PBEsol run on c-Zr3N4 (I-43d), Li substituting for Zr, 1 in 12 (remark: doubtful) finished: total spin moment ms of the cell = 0.149 μ_B, highest spin moment of any atom = 0.011 μ_B
r2SCAN+rVV10 run on MgCu2SiSe4 (Pmn21), Pd substituting for Cu, 1 in 8 finished: total spin moment ms of the cell = 1 μ_B, highest spin moment of any atom = 0.417 μ_B